Calculated properties

## Y5PtTe4 (Fmmm, No. 69)
r2SCAN results
density of states within about 0.4 eV of the Fermi level: 0.562 states/eV per atom

## YSb4Te7 (P-3m1, No. 164)
vdW-DF3-opt2 results
density of states within about 0.4 eV of the Fermi level: 0.433 states/eV per atom

## IrRhCoAl3 (P4mm, No. 99)
optPBE-vdW results
density of states within about 0.4 eV of the Fermi level: 0.315 states/eV per atom
spin polarisation near the Fermi level: 10.33 %
largest spin moment on one atom: 0.353 μB

## Co2NiCu (P3m1, No. 156), neutral Cu monovacancy (VCu), 36 atoms per supercell
r2SCAN results
density of states within about 0.4 eV of the Fermi level: 0.744 states/eV per atom
spin polarisation near the Fermi level: -58.74 %
largest spin moment on one atom: 1.903 μB

## ZrNb2N3 (P-6m2, No. 187), neutral N monovacancy (VN) (site 2 of 3), 48 atoms per supercell
HSE12s results
density of states within about 0.4 eV of the Fermi level: 0.301 states/eV per atom

## CoAuIn3 (P3m1, No. 156), neutral Co monovacancy (VCo), 30 atoms per supercell
HSE06 results
remark: doubtful: the average over energy may be far from the value at the Fermi level itself, and can even change the other way
density of states within about 0.4 eV of the Fermi level: 0.291 states/eV per atom

## Zr2Ru12Si7 (P-6, No. 174), neutral native Zr interstitial (Zr_i), 42 atoms per supercell
PBEsol results
density of states within about 0.4 eV of the Fermi level: 0.712 states/eV per atom

## MnCo2Si (P4/mmm, No. 123), Al substitutional on Si (AlSi), 1-in-8 replacement
r2SCAN+rVV10 results
density of states within about 0.4 eV of the Fermi level: 0.324 states/eV per atom
spin polarisation near the Fermi level: 86.47 %
net spin moment of the cell: 39 μB
largest spin moment on one atom: 3.144 μB

## Ti4Pd4Zn (I4/mmm, No. 139), neutral Pd monovacancy (VPd), 27 atoms per supercell
vdW-DF2 results
density of states within about 0.4 eV of the Fermi level: 1.046 states/eV per atom

## Ba3ScTi2O9 (P-3m1), Bi substituting for Ti, 1 in 4
PBEsol results
density of states within about 0.4 eV of the Fermi level: 0.420 states/eV per atom
spin polarisation near the Fermi level: -10.72 %
net spin moment of the cell: 0.610 μB
largest spin moment on one atom: 0.095 μB

## Au5AgSb (P4/mmm, No. 123)
TM results
density of states within about 0.4 eV of the Fermi level: 0.366 states/eV per atom

## BaPd3Ge (Imma, No. 74), neutral Pd monovacancy (VPd) (site 2 of 2), 30 atoms per supercell
HSE06 results
density of states within about 0.4 eV of the Fermi level: 0.348 states/eV per atom